DFT (LDA) run on trigonal Al₅GaP₅Sb (space group P3m1) finished: density of states within about 0.4 eV of the Fermi level = 0.054 states/eV per atom
DFT (r2SCAN) run on cubic GaZn₃N₄ (space group P-43m) finished: density of states within about 0.4 eV of the Fermi level = 0.591 states/eV per atom, highest zone-centre vibration of the computed cell = 622.7 cm⁻¹, energy of mixing from ZnN and GaN in the F-43m structure = 9.777 meV/atom
DFT-PBEsol run on orthorhombic Pd₄Ba₄Te₃Se (space group Imm2), (010) plane strained biaxially by +1% finished: density of states within about 0.4 eV of the Fermi level = 0.119 states/eV per atom, energy relative to the unstrained cell = 2.453 meV/atom, mean in-plane stress, positive in tension = 1.457 GPa
DFT (r2SCAN) run on trigonal TiSc (space group P-3m1), 4/4 superlattice finished: density of states within about 0.4 eV of the Fermi level = 1.084 states/eV per atom, spin polarisation near the Fermi level = -7.27 %, largest spin moment on one atom = 0.570 μB
DFT-PBEsol run on monoclinic Al₄W₃VNb₄ (space group P2/m) finished: density of states within about 0.4 eV of the Fermi level = 0.718 states/eV per atom, shear modulus (Hill average) = 88.25 GPa, Young's modulus (Hill average) = 230.1 GPa, highest zone-centre vibration of the computed cell = 521.2 cm⁻¹, energy of mixing from NbVAl and NbWAl in the Imma structure = -6.877 meV/atom, Poisson's ratio (Hill average) = 0.304
DFT-PBEsol run on WNiPd3 (space group Cm) finished: density of states within about 0.4 eV of the Fermi level = 0.794 states/eV per atom, shear modulus (Hill average) = 92.18 GPa, Young's modulus (Hill average) = 245.7 GPa, highest zone-centre vibration of the computed cell = 236.5 cm⁻¹, energy of mixing from WPd4 and WNi4 in the I4/m structure = 36.91 meV/atom, Poisson's ratio (Hill average) = 0.333
DFT (LDA) run on monoclinic Pd₃CaSr₂Si₆ (space group C2/m) finished: density of states within about 0.4 eV of the Fermi level = 0.305 states/eV per atom
PBEsol+SOC run on orthorhombic PdAuNiCr (space group Pmmm) finished: density of states within about 0.4 eV of the Fermi level = 1.006 states/eV per atom, largest spin moment on one atom = 2.977 μB, largest orbital moment on one atom, in size = 0.053 μB
AM05 run on tetragonal Mo₃Nb₂Ta (space group P4/mmm) finished: density of states within about 0.4 eV of the Fermi level = 0.712 states/eV per atom
DFT (LDA) run on orthorhombic Zr₄CN (space group Cmmm) finished: density of states within about 0.4 eV of the Fermi level = 0.632 states/eV per atom
hybrid DFT (HSE06) run on monoclinic InSc₂Cd (space group C2/m) finished: density of states within about 0.4 eV of the Fermi level = 0.547 states/eV per atom
hybrid DFT (HSE06) run on monoclinic LaBa₃O₄ (space group C2/m) finished: density of states within about 0.4 eV of the Fermi level = 0.207 states/eV per atom
hybrid DFT (HSE06) run on trigonal Al₄Ga₂N₅P (space group P3m1), (11-20)-plane biaxial strain: +2.25%, cell clamped out of plane finished: density of states within about 0.4 eV of the Fermi level = 0.033 states/eV per atom, energy relative to the unstrained cell = 14.92 meV/atom, mean in-plane stress, positive in tension = 8.556 GPa
r2SCAN+D3(BJ) run on trigonal ZrHf₂Se₃Te₃ (space group P31m) finished: density of states within about 0.4 eV of the Fermi level = 0.167 states/eV per atom, highest zone-centre vibration of the computed cell = 219.2 cm⁻¹, energy of mixing from ZrSeTe and HfSeTe in the P3m1 structure = -0.044 meV/atom
r2SCAN+rVV10 run on orthorhombic In₂Cu₂Ni₃Co (space group Fmmm) finished: density of states within about 0.4 eV of the Fermi level = 0.510 states/eV per atom, spin polarisation near the Fermi level = -20.11 %, largest spin moment on one atom = 1.712 μB
rVV10 run on tetragonal Zr₄TeSe₃ (space group I4mm) finished: density of states within about 0.4 eV of the Fermi level = 0.621 states/eV per atom, highest zone-centre vibration of the computed cell = 216.8 cm⁻¹, energy of mixing from ZrTe and ZrSe in the P4/nmm structure = 11.64 meV/atom